Computed values

- fluorine on the Si(111) surface strained by +2%: PBEsol (remark: counted from the hydrogen-terminated face) surface stress change Δτ -0.348 N/m
- Br-terminated Si-face 3C-SiC(111): LDA (remark: counted from the hydrogen-terminated face) surface stress change Δτ -8.97 N/m